Calculated properties

[GGA-PBEsol] CoCu₂Al₄ [C2/m, No. 12], nickel incorporated on the copper sublattice, 1/10 substitution: density of electronic states g(E) within roughly 0.4 eV on either side of the Fermi level = 0.557 states/eV per atom
[LDA] HfTa₂C₂ [Immm, No. 71], (010) surface plane, film 8.6 angstroms in thickness: density of electronic states g(E) within roughly 0.2 eV on either side of the Fermi level = 0.369 states/eV per atom
[HSE06+D3(BJ)] Hf₄S₇Te [Pm, No. 6], bismuth incorporated on the tellurium sublattice, 1/4 substitution: theoretical highest occupied to lowest unoccupied eigenvalue gap = 0.000 eV
[r²SCAN] Hf2Ta2V3C7 [R-3m]: cell parameter a = 3.117 Å, c-axis lattice parameter = 52.73 Å
[TM] Cd₄HgS₃Se₂ [Imm2, No. 44], (010) surface plane, film 10.5 angstroms in thickness (remark: doubtful: it includes the strain energy of another functional's geometry): surface energy γ = 0.38 J m-2
[GGA-PBEsol] W₂S₃Se [Pc, No. 7], two-dimensional structure, number of layers: 2 (remark: doubtful): electron affinity = 3.54 eV
[GGA-PBEsol] In₂Al₂GaP₃S₃ [Pmm2, No. 25]: hole effective mass (harmonic mean over directions) = 0.910 m₀, isotropic shear modulus μ (Hill approximation) = 24.25 GPa, aggregate Young's modulus Y (VRH) = 62.05 GPa, highest Γ-point phonon frequency of the simulation cell = 442.1 cm^-1, ΔH_mix relative to In₂Ga₃P₃S₃ (Pmm2) and In₂Al₃P₃S₃ (Pmm2) = -7.597 meV atom⁻¹, ν_VRH = 0.280
[HSE] Ba4CeMn3O12 [R-3m], P substituting for O (6-fold site), 1 in 36 (remark: not the ground state): theoretical largest energy gap near the Fermi level = 1.807 eV, theoretical highest occupied to lowest unoccupied eigenvalue gap = 1.807 eV, net spin magnetization integrated over the cell = 28 Bohr magnetons, highest spin moment of any atom = 2.994 Bohr magnetons
[HSE12s+SOC] AlB₂P₂As [C2, No. 5], (100) surface plane, film 5.1 angstroms in thickness: VBM depth below vacuum = 5.44 eV
[BEEF-vdW] Ti3Ru [Cmcm], Ni substituting for Ru, 1 in 8: substitution energy = 0.80 eV
[SCAN+rVV10] MgMoO4 [P4/nbm]: ΔH_f = -2.49 eV per atom; vs expt.: MgMoO4 (C2/m): formation enthalpy -329.9 kcal/mol (298 K)
[vdW-DF3-opt1] Ta₃V₂Mo₃ [Immm, No. 71] (remark: doubtful: it includes the strain energy of another functional's geometry): ΔH_f = -0.13 eV per atom
[r2SCAN50] chalcopyrite MgSiP2 [I-42d], Sb substituting for Mg, 1 in 16: highest spin moment of any atom = 0.292 Bohr magnetons
[LDA] KNaC₂ [Pnma, No. 62] (remark: doubtful): electron effective mass m* = 1.31 m₀
[r²SCAN] Pd₂Co₃NiSn₈ [P1, No. 1]: mean separation ⟨d⟩ between cobalt and its 10 closest neighbors = 2.674 Å
[PBEsol+SOC] Ba₂RhNi₂ [R-3m, No. 166], (10-10) surface plane, film 3.7 angstroms in thickness (remark: doubtful: a label or description may not fit the structure that was computed): density of electronic states g(E) within roughly 0.2 eV on either side of the Fermi level = 1.215 states/eV per atom, highest spin moment of any atom = 0.399 Bohr magnetons
[MACE-MPA-0 (machine-learned potential)] Ba₂Cu₃O₅ [Cmmm, No. 65], (100) surface plane, film 5.9 angstroms in thickness: surface energy γ = 0.63 J m-2
[HSE] ZrTa₃Ga₂ [Fmm2, No. 42]: theoretical band gap = 0.00 eV
[r²SCAN] Cs₂SnCl₃Br [I4mm, No. 107], (100) surface plane, film 11.0 angstroms in thickness: VBM depth below vacuum = 4.90 eV
[GGA-PBEsol] FrVTe₂ [C2/c, No. 15], (100) surface plane, film 11.3 angstroms in thickness: magnetization M = 0.37 μB per atom
[HSE] thortveitite-type calcium pyroarsenate, (110) surface plane, film 5.5 angstroms in thickness (remark: doubtful: the cells may differ in a second way, such as a distortion that only some of them made, so their differences needn't come from the stated change): theoretical band gap = 5.49 eV
[HSE] CsLi₂Sb [Pmmn, No. 59], (100) surface plane, film 14.3 angstroms in thickness: ⟨d_NN⟩ = 2.939 Å, separation of the film's two opposite outermost atomic planes = 12.60 Å, minimum nearest-neighbour distance = 2.618 Å
[LDA] Ba2SnTe3 [P-3m1], neutral Sn vacancy, 24-atom cell, from the pure elements (remark: doubtful: it includes the strain energy of another functional's geometry): ΔE_f = 2.89 eV
[GGA-PBEsol] LuPd₂Si [Pnma, No. 62]: density of electronic states g(E) within roughly 0.4 eV on either side of the Fermi level = 0.383 states/eV per atom